HSE06 hybrid DFT run on trigonal MgAs2O6 [P-31m, No. 162] finished: calculated Eg^dir = 5.42 eV
r2SCAN meta-GGA run on monoclinic Na2TaSbO6 [P2_1/c, No. 14] (remark: without LO-TO splitting) finished: ω_max(Γ) = 939 cm^-1
r²SCAN with spin-orbit coupling run on 2H-WSe2 finished: valence-band-edge spin splitting calculated with r²SCAN = 0.000 meV, Rashba parameter at the VBM (r2SCAN) = 0.00 eV Å, r²SCAN spin-splitting energy ΔE at the CBM = 0.000 meV, r2SCAN Rashba coefficient αR at the CBM = 0.00 eV Å, valence-band-edge valley splitting calculated with r²SCAN = 0.000 meV
phonons alone in PBEsol, at 300 K run on MoAs2 [C2/m] finished: electronic mean free path ℓ at T = 300 K = 5.0 nm
a calculation of effective masses (r²SCAN on HSE06's structure, without spin-orbit coupling) run on cubic KTaO3 [Pm-3m, No. 221] finished: average hole effective mass = 2.01 m₀, electron density-of-states effective mass = 1.77 m₀, minimum directional electron effective mass = 0.46 m₀, electron effective mass in the heaviest direction = 0.46 m₀, CB to CB+1 separation ΔE at the CBM k-point = 0.00 eV, hole density-of-states effective mass = 7.60 m₀ [experiment: electron mass = 0.5 m_e (density-of-states, degenerate n-type, Schottky barrier tunnelling)]
r²SCAN+rVV10, averaged at 300 K run on rock-salt MgS [Fm-3m] finished: average hole effective mass = 1.00 m₀
r²SCAN+rVV10 run on rhombohedral AgGeBr3 [R3c, No. 161] finished: total magnetic moment per atom = 0.00 μ_B/atom
r2SCAN meta-GGA run on Ac2GeF2 [P-3m1] finished: V/N = 25.2 Å^3/atom
HSE06 hybrid DFT run on TlGe2SbSe6 [P1] finished: calculated Eg^dir = 2.10 eV
r²SCAN+U+rVV10 run on rhombohedral MgMnBr4 [R-3m, No. 166] finished: D_calc = 4.13 g/cm³, decomposition energy (negative if stable) = 0 meV per atom
r2SCAN meta-GGA run on hexagonal DyAlO3 [P6_3/mmc, No. 194] (remark: 4f moments left out) finished: total magnetic moment per atom = 0.00 μ_B/atom
HSE06 hybrid DFT run on rhombohedral Pb2CdWO6 [R-3, No. 148], spin polarization neglected finished: calculated energy gap = 3.45 eV
rev-vdW-DF2 run on AsSCl [P21/c] finished: total magnetic moment per atom = 0.00 μ_B/atom
HSE06+D3 run on Rb2YInCl6 [P21/c] finished: calculated Eg^dir = 4.37 eV, D_calc = 3.06 g/cm³, decomposition energy (negative if stable) = 39 meV per atom
anisotropic Eliashberg theory in r²SCAN run on tetragonal Pd2AgCd [I4/mmm, No. 139] finished: anisotropic Migdal–Eliashberg critical temperature Tc calculated with r²SCAN = 0.0 K
DFT (PBE) run on cubic In3VSe4 [I-43m, No. 217] finished: minimum directional electron effective mass = 1.84 m₀, electron effective mass in the heaviest direction = 1.84 m₀, electron density-of-states effective mass = 5.51 m₀, CB to CB+1 separation ΔE at the CBM k-point = 0.24 eV, minimum energy separation to the next conduction band for states near the CBM = 0.09 eV, mh* along the lightest direction = 1.62 m₀
r2SCAN meta-GGA run on monoclinic Li2Si5O11 [C2, No. 5] finished: high-frequency dielectric constant ε∞ = 2.22
r²SCAN+rVV10 run on Na3AgS2 [Ibam] finished: D_calc = 2.94 g/cm³, decomposition energy (negative if stable) = -13 meV per atom, energy of cohesion = 3.13 eV per atom
r2SCAN meta-GGA run on RbLi2AcF6 [P4/mmm] finished: static εr = 13.4
GW (G₀W₀@r²SCAN) run on orthorhombic KSCN [Ima2, No. 46] finished: calculated energy gap = 7.05 eV
r2SCAN meta-GGA run on hexagonal LuIr3B2 [P6/mmm, No. 191] finished: bandwidth of hyperbolic dispersion = 0.00 eV, chroma C* = 9, CIE 1976 lightness (L*) = 79, CIELAB red–green component = -2, CIELAB yellow-blue coordinate b* = 8, minimum plasma energy over polarizations = 3.27 eV
r2SCAN meta-GGA run on hexagonal FeRuOs4 [P-6m2, No. 187] finished: E_f = 0.06 eV per atom
perturbation theory for the dielectric response (r²SCAN) run on monoclinic Bi2I5Cl [Cm, No. 8] finished: high-frequency dielectric constant ε∞ used in the polaron model = 6.12
DFT (PBEsol) run on BaLaAgCl6 [P-6] finished: static εr = 10.1
r2SCAN meta-GGA run on Hf2CBi [P63/mmc] finished: V/N = 18.1 Å^3/atom
HSE06 hybrid DFT run on rhombohedral BiCdO3 [R3, No. 146] finished: calculated Eg^dir = 1.91 eV
HSE06 hybrid DFT run on orthorhombic LiI·H2O [Pmm2, No. 25] finished: calculated energy gap = 4.26 eV
DFT (PBEsol) run on tetragonal BaRh2Ge2 [I4/mmm, No. 139] finished: square-wire resistivity ρ (w = 8 nm, T = 300 K) = 26.3 micro-ohm cm
r²SCAN+rVV10 run on CaAl2Si2-type BaCd2As2 [P-3m1] finished: effective mass of electrons = 0.14 m₀
r2SCAN meta-GGA run on NdInO3 [Pnma] finished: shear modulus of elasticity = 65 GPa, tensile modulus = 172 GPa
r²SCAN+rVV10 run on orthorhombic Ge2ClF3 [C222_1, No. 20] finished: total magnetic moment per atom = 0.00 μ_B/atom
DFT (PBEsol) run on tetragonal ScTiIr5P2 [P4/mmm, No. 123] finished: D_calc = 14.26 g/cm³, total DOS at the Fermi energy = 0.28 per eV per atom